Simulation summary

At the r2SCAN+rVV10 level, an F atom (in a molecule with no bond to the surface; bonded to Cl) of intact adsorbed ClF3 on α-cristobalite SiO2(101) with 2.4 OSiMe3 and 2.4 OH per nm² (coverage 0.61 per nm²) (remark: one of several forms of this termination; at best metastable, as a reacted form is lower) shows a F–Cl bond length of 1.63 Å and a perpendicular height above the outermost heavy atom of the adsorbate-free substrate of 0.2 Å. According to r2SCAN+rVV10, an F atom (in ClF; bonded to Cl) of reacted ClF3 (split into ClF (on O) and 2 × F (on Hf)) on bare monoclinic HfO2(001) (coverage 0.95 per nm²) (remark: the surface is metastable, as it has a lower form; other products may be lower) has a F–Cl bond length of 1.73 Å and a perpendicular height above the outermost heavy atom of the adsorbate-free substrate of 2.9 Å.